Relaxed structures from a DFT study of these cases:
- tetrakis(dimethylamido)hafnium adsorbed on GaN(0001), with OH on three in four of the top Ga atoms and H2O on the rest
- the reaction O-H* + Hf(NMe2)4 → O-Hf(NMe2)3* + HNMe2 (with further changes of bonds; Hf(NMe2)4 = tetrakis(dimethylamido)hafnium) on GaN(0001), with OH on three in four of the top Ga atoms and H2O on the rest

They can include metastable forms and reference structures, such as a clean host or a free molecule. Learned potentials proposed many of the starting structures, and made any amorphous part.

A slab (C8Ga48H48HfN52O12), relaxed in r2SCAN+rVV10 with the first 57 atoms held:
169
Lattice="11.0056 0 0 -5.5028 9.5311 0 0 0 35" pbc="T T F"
H 1.828 0.011 6
H -0.904 1.588 6.001
H 1.827 3.166 6.001
H 7.331 3.188 6
H 4.599 4.765 6.001
H 7.33 6.343 6
H 1.828 6.365 6.001
H -0.904 7.942 6.001
H 1.828 9.52 6.001
N 7.339 0.003 7.021
N 4.586 1.588 6.954
N 10.085 1.588 7.021
N 1.836 3.18 7.021
N 7.339 3.174 7.02
N -0.917 4.766 6.954
N 4.582 4.765 7.021
N -3.667 6.357 7.02
N 1.836 6.351 7.021
N -0.921 7.942 7.021
N 4.586 7.942 6.954
N -3.667 9.528 7.02
Ga 3.708 0.068 7.604
Ga 0.917 1.588 7.64
Ga 6.341 1.589 7.604
Ga 3.708 3.109 7.604
Ga -1.795 3.245 7.604
Ga 0.839 4.766 7.604
Ga 6.42 4.765 7.64
Ga -1.795 6.286 7.604
Ga 3.708 6.422 7.604
Ga 0.917 7.942 7.64
Ga 6.342 7.943 7.604
Ga 3.708 9.463 7.604
N 3.668 0 9.56
N 9.171 0 9.56
N 0.917 1.588 9.56
N 6.42 1.588 9.56
N -1.834 3.177 9.56
N 3.668 3.177 9.56
N 0.917 4.766 9.56
N 6.42 4.766 9.56
N -1.834 6.354 9.56
N 3.668 6.354 9.56
N -4.586 7.943 9.56
N 0.917 7.943 9.56
Ga 1.834 0 10.198
Ga 7.337 0 10.198
Ga -0.917 1.588 10.198
Ga 4.586 1.588 10.198
Ga 1.834 3.177 10.198
Ga 7.337 3.177 10.198
Ga -0.917 4.766 10.198
Ga 4.586 4.766 10.198
Ga -3.668 6.354 10.198
Ga 1.834 6.354 10.198
Ga -0.917 7.943 10.198
Ga 4.586 7.943 10.198
N 7.331 0.001 12.139
N -0.922 1.609 12.141
N 4.592 1.584 12.149
N 1.839 3.17 12.125
N -0.921 4.761 12.145
N 4.598 4.772 12.148
N 7.342 6.336 12.148
N 1.834 6.353 12.142
N -0.916 7.943 12.139
N 4.582 7.947 12.138
N -3.67 9.527 12.125
N 7.328 3.182 12.155
Ga 9.169 0.016 12.765
Ga 0.921 1.583 12.771
Ga 6.426 1.589 12.81
Ga 3.67 3.18 12.775
Ga 9.154 3.191 12.818
Ga 0.916 4.749 12.771
Ga 6.421 4.761 12.838
Ga -1.823 6.353 12.799
Ga 3.672 6.357 12.778
Ga -4.58 7.935 12.764
Ga 0.913 7.944 12.785
Ga -1.843 9.528 12.789
N 9.176 0.028 14.7
N 0.924 1.581 14.688
N 3.672 3.187 14.703
N 0.93 4.741 14.704
N -1.811 6.356 14.74
N 3.671 6.374 14.745
N 0.918 7.936 14.728
N 6.418 7.927 14.688
N -1.86 9.522 14.732
N 6.433 1.576 14.769
N 9.137 3.204 14.787
N 6.412 4.757 14.814
Ga -0.901 1.61 15.331
Ga 4.563 1.585 15.318
Ga 1.824 6.342 15.281
Ga 4.601 7.97 15.267
Ga 1.844 3.155 15.36
Ga -0.9 4.782 15.396
Ga 4.559 4.766 15.4
Ga -3.654 6.364 15.381
Ga -0.919 7.952 15.395
Ga -3.7 9.528 15.377
Ga 1.855 9.512 15.375
Ga 7.321 3.164 15.482
O -3.488 6.743 17.144
O -0.762 1.699 17.156
O 4.521 1.759 17.151
O 1.743 3.013 17.198
O 4.182 4.842 17.215
O -0.602 4.859 17.229
O 1.872 6.063 17.21
O -0.673 8.177 17.204
O 4.569 8.237 17.196
O 2.124 9.252 17.194
O -4.017 9.393 17.196
H 0.184 1.832 17.359
H 6.209 2.552 17.427
O 7.059 3.054 17.381
H 2.697 5.487 17.379
H 1.036 5.556 17.42
H -3.709 8.488 17.423
H 3.693 8.702 17.383
H 5.356 8.843 17.372
H 4.547 0.863 17.521
H 2.47 2.439 17.485
H -0.349 3.958 17.482
H 1.392 8.704 17.521
H 4.198 3.946 17.581
H -1.313 7.625 17.673
H 7.463 6.031 17.818
H 9.323 2.048 18.465
H 6.343 0.759 19.144
H 5.867 6.954 19.233
H 4.608 0.671 19.416
H -2.758 7.413 19.399
N 9.113 2.212 19.478
H 5.27 5.341 19.462
H 8.361 0.249 19.576
H 0.2 2.528 19.601
H -0.769 4.005 19.648
N 7.374 5.508 19.569
Hf 7.259 3.464 19.689
H -1.617 6.102 19.709
C 5.543 1.079 19.821
H 3.387 2.723 19.817
C 6.036 6.04 19.815
N 5.482 2.526 19.927
C -2.617 6.473 19.949
H 10.073 0.401 20.001
C -0.726 2.966 19.985
C 9.088 0.872 20.094
C 4.225 2.956 20.492
H 4.22 4.03 20.683
H 5.698 0.589 20.796
H 5.867 6.256 20.881
H -2.661 6.716 21.019
H 8.825 0.958 21.149
H -0.718 2.941 21.072
H 4.02 2.452 21.449
N 7.577 3.431 21.741
H -1.887 4.879 21.782
H 6.16 1.953 22.236
C 8.526 4.262 22.456
C 6.909 2.583 22.708
H -1.778 3.657 23.054
H 7.621 1.927 23.238
H 8.017 4.936 23.163
H 6.407 3.182 23.484

A slab (C8Ga48H48HfN52O12), relaxed in r2SCAN+rVV10 with the first 57 atoms held:
169
Lattice="11.0056 0 0 -5.5028 9.5311 0 0 0 35" pbc="T T F"
H 1.828 0.011 6
H -0.904 1.588 6.001
H 1.827 3.166 6.001
H 7.331 3.188 6
H 4.599 4.765 6.001
H 7.33 6.343 6
H 1.828 6.365 6.001
H -0.904 7.942 6.001
H 1.828 9.52 6.001
N 7.339 0.003 7.021
N 4.586 1.588 6.954
N 10.085 1.588 7.021
N 1.836 3.18 7.021
N 7.339 3.174 7.02
N -0.917 4.766 6.954
N 4.582 4.765 7.021
N -3.667 6.357 7.02
N 1.836 6.351 7.021
N -0.921 7.942 7.021
N 4.586 7.942 6.954
N -3.667 9.528 7.02
Ga 3.708 0.068 7.604
Ga 0.917 1.588 7.64
Ga 6.341 1.589 7.604
Ga 3.708 3.109 7.604
Ga -1.795 3.245 7.604
Ga 0.839 4.766 7.604
Ga 6.42 4.765 7.64
Ga -1.795 6.286 7.604
Ga 3.708 6.422 7.604
Ga 0.917 7.942 7.64
Ga 6.342 7.943 7.604
Ga 3.708 9.463 7.604
N 3.668 0 9.56
N 9.171 0 9.56
N 0.917 1.588 9.56
N 6.42 1.588 9.56
N -1.834 3.177 9.56
N 3.668 3.177 9.56
N 0.917 4.766 9.56
N 6.42 4.766 9.56
N -1.834 6.354 9.56
N 3.668 6.354 9.56
N -4.586 7.943 9.56
N 0.917 7.943 9.56
Ga 1.834 0 10.198
Ga 7.337 0 10.198
Ga -0.917 1.588 10.198
Ga 4.586 1.588 10.198
Ga 1.834 3.177 10.198
Ga 7.337 3.177 10.198
Ga -0.917 4.766 10.198
Ga 4.586 4.766 10.198
Ga -3.668 6.354 10.198
Ga 1.834 6.354 10.198
Ga -0.917 7.943 10.198
Ga 4.586 7.943 10.198
N 1.841 0.008 12.134
N 4.59 1.594 12.144
N 1.823 3.165 12.131
N -0.923 4.76 12.143
N 4.596 4.772 12.139
N 7.337 6.34 12.139
N 1.825 6.351 12.136
N -0.906 7.949 12.138
N 4.588 7.951 12.139
N 1.837 9.527 12.146
N 10.079 1.59 12.152
N 7.336 3.18 12.151
Ga 3.675 0.003 12.789
Ga 0.907 1.581 12.795
Ga 6.424 1.586 12.794
Ga 3.657 3.186 12.763
Ga 9.166 3.182 12.808
Ga 0.912 4.754 12.784
Ga 6.424 4.76 12.816
Ga -1.827 6.361 12.779
Ga 3.662 6.36 12.763
Ga -4.572 7.942 12.765
Ga 0.923 7.941 12.804
Ga 3.666 9.529 12.801
N 3.685 0.014 14.736
N 0.888 1.567 14.736
N 6.431 1.579 14.739
N 3.641 3.206 14.693
N 0.909 4.739 14.717
N -1.817 6.373 14.704
N 3.659 6.365 14.692
N -4.554 7.942 14.684
N 9.163 3.179 14.777
N 6.419 4.75 14.794
N 0.939 7.938 14.752
N 3.669 9.514 14.771
Ga 4.579 1.622 15.318
Ga 4.561 4.772 15.31
Ga 4.629 7.919 15.316
Ga 10.073 1.572 15.375
Ga 1.811 3.159 15.38
Ga 7.345 3.154 15.422
Ga -0.917 4.79 15.371
Ga 1.832 6.326 15.352
Ga -3.638 6.372 15.371
Ga -0.908 7.953 15.385
Ga -3.66 9.525 15.366
Ga 1.837 9.524 15.398
O 4.635 2.056 17.11
O 4.884 7.599 17.125
O 1.82 0.125 17.2
O 1.867 2.913 17.207
O -0.876 5.089 17.175
O 4.338 5.083 17.225
O 1.962 6.02 17.179
O -3.623 6.518 17.19
O -0.75 8.087 17.214
O 7.371 0.065 17.289
O 9.886 1.572 17.269
O 7.231 2.931 17.312
H 3.333 5.272 17.345
H 4.686 6.039 17.322
H 5.829 7.697 17.342
H 1.858 1.943 17.36
H 3.796 2.487 17.36
H 6.255 2.848 17.387
H 1.169 5.527 17.454
H -2.787 6.161 17.518
H 1.1 9.05 17.547
H -0.396 2.139 17.581
H -0.72 7.179 17.556
H -2.993 9.079 17.56
H -1.228 4.357 17.74
H 4.183 8.928 18.198
H 5.516 1.525 18.385
Hf 8.239 1.606 18.891
H 7.598 4.689 18.99
H 0.288 2.817 19.179
N -1.743 3.436 19.237
H 2.337 7.737 19.163
N 3.921 9.149 19.166
N 5.918 1.418 19.335
H 3.946 7.051 19.33
H 0.258 0.625 19.39
H 4.149 0.278 19.465
H 0.052 4.513 19.509
H -1.943 5.52 19.508
H 0.116 8.843 19.478
H 5.836 3.519 19.578
C -2.531 4.599 19.634
C 3.309 7.885 19.632
C -0.364 3.516 19.71
C 5.176 0.239 19.84
H 5.807 8.452 19.836
C 5.197 9.361 19.875
H 4.354 2.672 20.037
C 5.448 2.619 20.056
H 8.129 4.587 20.677
H 3.221 7.883 20.713
H -0.23 3.317 20.782
H 10.499 0.099 20.912
H 5.16 0.237 20.926
N 8.231 1.517 20.995
H 1.713 9.187 21.023
H 5.8 2.587 21.086
C 7.634 0.397 21.695
H -1.874 3.315 21.653
C 8.706 2.401 22.038
H 2.868 9.415 22.337
H 6.826 0.728 22.37
H 9.47 1.909 22.664
H 7.886 2.678 22.723

A slab (C8Ga48H48HfN52O12), relaxed in r2SCAN+rVV10 with the first 57 atoms held:
169
Lattice="11.0056 0 0 -5.5028 9.5311 0 0 0 35" pbc="T T F"
H 1.828 0.011 6
H -0.904 1.588 6.001
H 1.827 3.166 6.001
H 7.331 3.188 6
H 4.599 4.765 6.001
H 7.33 6.343 6
H 1.828 6.365 6.001
H -0.904 7.942 6.001
H 1.828 9.52 6.001
N 7.339 0.003 7.021
N 4.586 1.588 6.954
N 10.085 1.588 7.021
N 1.836 3.18 7.021
N 7.339 3.174 7.02
N -0.917 4.766 6.954
N 4.582 4.765 7.021
N -3.667 6.357 7.02
N 1.836 6.351 7.021
N -0.921 7.942 7.021
N 4.586 7.942 6.954
N -3.667 9.528 7.02
Ga 3.708 0.068 7.604
Ga 0.917 1.588 7.64
Ga 6.341 1.589 7.604
Ga 3.708 3.109 7.604
Ga -1.795 3.245 7.604
Ga 0.839 4.766 7.604
Ga 6.42 4.765 7.64
Ga -1.795 6.286 7.604
Ga 3.708 6.422 7.604
Ga 0.917 7.942 7.64
Ga 6.342 7.943 7.604
Ga 3.708 9.463 7.604
N 3.668 0 9.56
N 9.171 0 9.56
N 0.917 1.588 9.56
N 6.42 1.588 9.56
N -1.834 3.177 9.56
N 3.668 3.177 9.56
N 0.917 4.766 9.56
N 6.42 4.766 9.56
N -1.834 6.354 9.56
N 3.668 6.354 9.56
N -4.586 7.943 9.56
N 0.917 7.943 9.56
Ga 1.834 0 10.198
Ga 7.337 0 10.198
Ga -0.917 1.588 10.198
Ga 4.586 1.588 10.198
Ga 1.834 3.177 10.198
Ga 7.337 3.177 10.198
Ga -0.917 4.766 10.198
Ga 4.586 4.766 10.198
Ga -3.668 6.354 10.198
Ga 1.834 6.354 10.198
Ga -0.917 7.943 10.198
Ga 4.586 7.943 10.198
N -0.914 1.604 12.132
N 1.837 3.174 12.143
N 7.335 3.163 12.146
N -0.917 4.774 12.141
N 4.589 4.769 12.144
N 7.339 6.339 12.135
N 1.829 6.353 12.14
N -0.914 7.942 12.143
N 4.583 7.954 12.134
N -3.666 9.526 12.129
N 1.823 9.529 12.15
N 4.589 1.59 12.156
Ga 9.168 0.022 12.767
Ga 0.918 1.576 12.774
Ga 6.418 1.584 12.83
Ga -1.834 3.193 12.796
Ga 3.672 3.177 12.785
Ga 0.911 4.764 12.79
Ga 6.43 4.751 12.789
Ga -1.835 6.357 12.802
Ga 3.664 6.367 12.763
Ga -4.58 7.933 12.763
Ga 0.914 7.936 12.809
Ga -1.836 9.527 12.793
N 9.181 0.041 14.7
N 0.929 1.568 14.704
N -1.834 3.206 14.73
N 6.425 4.734 14.729
N 0.917 4.753 14.737
N -1.845 6.359 14.746
N 3.676 6.385 14.708
N 6.423 7.919 14.691
N -1.848 9.526 14.729
N 6.411 1.571 14.809
N 3.673 3.197 14.755
N 0.918 7.917 14.755
Ga 1.824 3.163 15.297
Ga 4.599 4.793 15.282
Ga 4.6 7.979 15.26
Ga -0.902 1.626 15.353
Ga 4.557 1.576 15.399
Ga 7.359 3.166 15.431
Ga -0.923 4.779 15.419
Ga 1.848 6.335 15.389
Ga 7.333 6.337 15.371
Ga -0.928 7.946 15.395
Ga -3.68 9.507 15.369
Ga 1.856 9.501 15.388
O 4.18 1.637 17.213
O -0.655 1.843 17.161
O 1.884 2.846 17.214
O 7.687 3.246 17.234
O 4.638 5.076 17.201
O -0.736 5.153 17.206
O 2.192 6.089 17.187
O 6.922 6.383 17.166
O -0.953 8.147 17.219
O 4.608 8.235 17.181
O 2.237 9.265 17.177
O -3.998 9.413 17.191
H 1.052 2.347 17.442
H 2.719 2.277 17.386
H 3.768 5.531 17.43
H 5.45 5.664 17.373
H 3.733 8.714 17.381
H 5.423 8.797 17.38
H 9.545 2.226 17.546
H -3.484 8.671 17.542
H 4.212 0.735 17.572
H 1.432 5.649 17.597
H -0.91 7.263 17.616
H 1.546 8.759 17.624
H 6.942 3.057 17.822
H -1.019 4.448 17.806
H 7.499 5.889 17.771
H 6.028 1.108 19.056
H 7.777 1.197 19.174
H 1.04 4.042 19.285
H 5.968 7.197 19.262
H -2.564 7.75 19.432
H -0.123 1.727 19.514
C 6.856 1.349 19.738
H 0.129 5.462 19.803
H 5.426 5.609 19.813
C 0.34 4.418 20.043
C 6.113 6.43 20.031
N -0.881 3.638 20.084
N 7.484 5.958 20.06
N 6.754 2.709 20.223
H 4.64 2.845 20.214
C -2.596 7.055 20.284
C -0.595 2.235 20.364
H -1.575 6.683 20.43
H 6.823 0.618 20.562
H 9.488 1.682 20.589
Hf 8.197 4.116 20.575
C 5.49 2.919 20.909
H 0.862 4.388 21.012
H 5.819 6.877 20.995
H 0.068 2.126 21.236
H -2.863 7.635 21.18
H 5.449 3.912 21.371
H 5.337 2.182 21.711
N 8.307 4.348 22.599
H 6.616 5.593 22.714
H -0.974 3.18 22.887
C 7.339 5.099 23.367
C -1.713 3.738 23.464
H -3.182 5.882 23.97
H -1.171 4.494 24.053
H 6.777 4.458 24.064
H 8.833 3.041 24.182

A slab (C8Ga48H48HfN52O12), relaxed in r2SCAN+rVV10 with the first 57 atoms held:
169
Lattice="11.0056 0 0 -5.5028 9.5311 0 0 0 35" pbc="T T F"
H 1.828 0.011 6
H -0.904 1.588 6.001
H 1.827 3.166 6.001
H 7.331 3.188 6
H 4.599 4.765 6.001
H 7.33 6.343 6
H 1.828 6.365 6.001
H -0.904 7.942 6.001
H 1.828 9.52 6.001
N 7.339 0.003 7.021
N 4.586 1.588 6.954
N 10.085 1.588 7.021
N 1.836 3.18 7.021
N 7.339 3.174 7.02
N -0.917 4.766 6.954
N 4.582 4.765 7.021
N -3.667 6.357 7.02
N 1.836 6.351 7.021
N -0.921 7.942 7.021
N 4.586 7.942 6.954
N -3.667 9.528 7.02
Ga 3.708 0.068 7.604
Ga 0.917 1.588 7.64
Ga 6.341 1.589 7.604
Ga 3.708 3.109 7.604
Ga -1.795 3.245 7.604
Ga 0.839 4.766 7.604
Ga 6.42 4.765 7.64
Ga -1.795 6.286 7.604
Ga 3.708 6.422 7.604
Ga 0.917 7.942 7.64
Ga 6.342 7.943 7.604
Ga 3.708 9.463 7.604
N 3.668 0 9.56
N 9.171 0 9.56
N 0.917 1.588 9.56
N 6.42 1.588 9.56
N -1.834 3.177 9.56
N 3.668 3.177 9.56
N 0.917 4.766 9.56
N 6.42 4.766 9.56
N -1.834 6.354 9.56
N 3.668 6.354 9.56
N -4.586 7.943 9.56
N 0.917 7.943 9.56
Ga 1.834 0 10.198
Ga 7.337 0 10.198
Ga -0.917 1.588 10.198
Ga 4.586 1.588 10.198
Ga 1.834 3.177 10.198
Ga 7.337 3.177 10.198
Ga -0.917 4.766 10.198
Ga 4.586 4.766 10.198
Ga -3.668 6.354 10.198
Ga 1.834 6.354 10.198
Ga -0.917 7.943 10.198
Ga 4.586 7.943 10.198
N 1.833 0 12.13
N -0.917 1.608 12.137
N 1.838 3.169 12.137
N -0.916 4.759 12.141
N 4.586 4.77 12.142
N 7.336 6.335 12.135
N 1.828 6.357 12.136
N -0.917 7.946 12.131
N 4.586 7.949 12.133
N 7.329 0.006 12.153
N 4.604 1.589 12.157
N 7.329 3.169 12.162
Ga 3.667 0.002 12.78
Ga 9.175 0.017 12.765
Ga 0.914 1.582 12.78
Ga 3.675 3.175 12.782
Ga 9.162 3.188 12.815
Ga 0.919 4.76 12.777
Ga 6.414 4.756 12.811
Ga -1.829 6.352 12.774
Ga 3.663 6.363 12.774
Ga -4.578 7.932 12.758
Ga 0.91 7.943 12.793
Ga 6.426 1.587 12.854
N 3.656 0.002 14.711
N 9.195 0.03 14.692
N 0.918 1.575 14.718
N 3.673 3.181 14.723
N 0.931 4.748 14.718
N -1.826 6.353 14.699
N 3.659 6.389 14.715
N -4.574 7.921 14.691
N 0.9 7.934 14.73
N 9.152 3.196 14.774
N 6.399 4.752 14.76
N 6.432 1.574 14.873
Ga 1.839 3.165 15.299
Ga -3.657 6.345 15.333
Ga 4.605 7.961 15.268
Ga -0.91 1.608 15.374
Ga 4.549 1.586 15.401
Ga -0.904 4.779 15.389
Ga 4.561 4.79 15.372
Ga 1.829 6.348 15.363
Ga -0.937 7.948 15.35
Ga -3.673 9.516 15.354
Ga 1.878 9.473 15.395
Ga 7.332 3.195 15.474
O 2.334 9.07 17.142
O 4.127 1.611 17.208
O -0.665 1.694 17.196
O 1.856 2.863 17.226
O 4.337 4.855 17.175
O -0.571 5.088 17.155
O -3.518 6.197 17.179
O 1.881 6.327 17.21
O -1.151 8.154 17.182
O 4.785 8.185 17.18
O -3.901 9.368 17.191
O 7.397 3.563 17.341
H 7.428 4.568 17.305
H 2.695 2.3 17.39
H 3.532 5.368 17.384
H -2.638 6.533 17.407
H 1.973 8.192 17.381
H 3.957 8.708 17.4
H 5.646 8.708 17.354
H 4.16 0.693 17.522
H 1.043 2.347 17.461
H 1.108 5.788 17.475
H -3.202 8.79 17.53
H -0.64 7.48 17.647
H 9.52 1.755 17.703
H -1.147 4.691 17.838
H 5.224 4.494 18.501
H 6.378 0.22 18.572
H 5.799 1.828 18.856
H 6.46 6.356 19.241
C 6.38 1.017 19.319
H -0.532 6.301 19.377
H 0.33 3.979 19.536
N 5.555 4.468 19.495
H 3.142 9.095 19.544
N 7.731 1.454 19.627
Hf 7.581 3.454 19.644
H -2.262 6.602 19.624
N -1.699 4.571 19.676
H 4.761 6.421 19.692
H -0.783 2.685 19.941
H 4.267 2.849 19.919
C 5.702 5.891 19.871
C -1.424 5.97 19.928
C -0.577 3.747 20.111
H 3.527 4.447 20.09
C 8.534 0.417 20.225
H 5.835 0.671 20.213
C 4.443 3.869 20.256
H 9.53 0.788 20.473
H 5.964 5.972 20.926
H -1.222 6.161 20.992
H 8.078 0.039 21.153
H -0.361 3.882 21.181
H 4.685 3.865 21.319
N 7.364 3.513 21.705
H 6.574 1.576 21.945
H -2.968 5.496 21.953
C 6.838 2.452 22.536
C 7.654 4.66 22.538
H 5.936 2.769 23.086
H 6.758 5.016 23.075
H 7.57 2.136 23.297
H 8.403 4.422 23.31

A slab (C8Ga48H48HfN52O12), relaxed in r2SCAN+rVV10 with the first 57 atoms held:
169
Lattice="11.0056 0 0 -5.5028 9.5311 0 0 0 35" pbc="T T F"
H 1.828 0.011 6
H -0.904 1.588 6.001
H 1.827 3.166 6.001
H 7.331 3.188 6
H 4.599 4.765 6.001
H 7.33 6.343 6
H 1.828 6.365 6.001
H -0.904 7.942 6.001
H 1.828 9.52 6.001
N 7.339 0.003 7.021
N 4.586 1.588 6.954
N 10.085 1.588 7.021
N 1.836 3.18 7.021
N 7.339 3.174 7.02
N -0.917 4.766 6.954
N 4.582 4.765 7.021
N -3.667 6.357 7.02
N 1.836 6.351 7.021
N -0.921 7.942 7.021
N 4.586 7.942 6.954
N -3.667 9.528 7.02
Ga 3.708 0.068 7.604
Ga 0.917 1.588 7.64
Ga 6.341 1.589 7.604
Ga 3.708 3.109 7.604
Ga -1.795 3.245 7.604
Ga 0.839 4.766 7.604
Ga 6.42 4.765 7.64
Ga -1.795 6.286 7.604
Ga 3.708 6.422 7.604
Ga 0.917 7.942 7.64
Ga 6.342 7.943 7.604
Ga 3.708 9.463 7.604
N 3.668 0 9.56
N 9.171 0 9.56
N 0.917 1.588 9.56
N 6.42 1.588 9.56
N -1.834 3.177 9.56
N 3.668 3.177 9.56
N 0.917 4.766 9.56
N 6.42 4.766 9.56
N -1.834 6.354 9.56
N 3.668 6.354 9.56
N -4.586 7.943 9.56
N 0.917 7.943 9.56
Ga 1.834 0 10.198
Ga 7.337 0 10.198
Ga -0.917 1.588 10.198
Ga 4.586 1.588 10.198
Ga 1.834 3.177 10.198
Ga 7.337 3.177 10.198
Ga -0.917 4.766 10.198
Ga 4.586 4.766 10.198
Ga -3.668 6.354 10.198
Ga 1.834 6.354 10.198
Ga -0.917 7.943 10.198
Ga 4.586 7.943 10.198
N -0.912 1.603 12.132
N 1.836 3.173 12.142
N 7.336 3.163 12.145
N -0.917 4.776 12.139
N 4.589 4.768 12.142
N 7.338 6.339 12.135
N 1.828 6.357 12.139
N -0.913 7.94 12.144
N 4.585 7.956 12.135
N -3.667 9.524 12.129
N 7.327 0 12.152
N 4.59 1.59 12.155
Ga 9.169 0.024 12.771
Ga 0.92 1.575 12.776
Ga 6.418 1.585 12.832
Ga -1.832 3.193 12.792
Ga 3.671 3.178 12.785
Ga 0.912 4.764 12.785
Ga 6.429 4.751 12.789
Ga -1.838 6.357 12.806
Ga 3.664 6.368 12.759
Ga -4.578 7.93 12.767
Ga 0.914 7.939 12.813
Ga -1.836 9.526 12.79
N 9.182 0.045 14.708
N 0.935 1.565 14.707
N -1.83 3.205 14.722
N 6.422 4.729 14.726
N 0.918 4.756 14.728
N -1.854 6.359 14.75
N 3.675 6.387 14.701
N 6.424 7.917 14.7
N -1.847 9.525 14.721
N 6.409 1.572 14.814
N 3.669 3.199 14.751
N 0.919 7.924 14.763
Ga 1.822 3.167 15.302
Ga 4.596 4.793 15.281
Ga 4.596 7.978 15.256
Ga -0.896 1.631 15.356
Ga 4.55 1.577 15.396
Ga 7.359 3.162 15.425
Ga -0.92 4.779 15.414
Ga 1.846 6.336 15.379
Ga 7.319 6.336 15.389
Ga -0.933 7.945 15.396
Ga -3.672 9.506 15.372
Ga 1.857 9.505 15.402
O 4.142 1.626 17.197
O -0.629 1.879 17.163
O 1.842 2.893 17.223
O 7.72 3.363 17.217
O -0.634 5.139 17.185
O 4.561 5.086 17.192
O 2.183 6.117 17.183
O 6.975 6.226 17.207
O -0.981 8.195 17.214
O 4.647 8.218 17.178
O -3.989 9.365 17.193
O 2.25 9.363 17.2
H 2.642 2.3 17.411
H 0.976 2.43 17.438
H 3.677 5.55 17.395
H 5.368 5.65 17.402
H 3.811 8.729 17.406
H 5.5 8.737 17.378
H 9.609 2.362 17.508
H 7.393 5.403 17.517
H 4.195 0.726 17.556
H 1.434 5.643 17.577
H -0.881 7.329 17.637
H -3.375 8.719 17.574
H 1.567 8.874 17.676
H -1.132 4.616 17.831
H 7.256 2.826 17.881
H 5.129 3.135 18.887
H 5.814 0.702 19.059
H 9.258 0.564 19.176
H -1.807 6.307 19.258
H 0.486 5.176 19.431
H -0.07 0.218 19.592
C 5.689 3.312 19.812
H 6.077 4.335 19.773
C 9.918 0.282 20.005
C 6.269 0.992 20.015
N 6.773 2.355 19.984
N -1.36 4.425 20.15
H 7.076 0.283 20.227
H 0.568 3.6 20.234
H -3.12 5.591 20.184
C -2.032 5.714 20.155
C 0.079 4.576 20.256
H 4.119 8.803 20.334
H 4.973 3.26 20.647
H 5.5 0.865 20.793
Hf 8.574 2.817 20.86
H -1.747 6.317 21.031
N 9.831 1.248 21.081
H 0.369 5.085 21.191
H 0.725 0.854 21.915
C -0.336 0.902 22.204
H 4.901 9.452 22.625
N 8.086 3.43 22.728
H 6.206 2.499 22.784
H -0.435 1.644 23
H -1.123 4.486 23.001
C 6.857 3.103 23.42
C -2.039 4.238 23.545
H 6.301 4.007 23.708
H -2.515 5.184 23.843
H 7.051 2.533 24.341
H -1.748 3.716 24.469
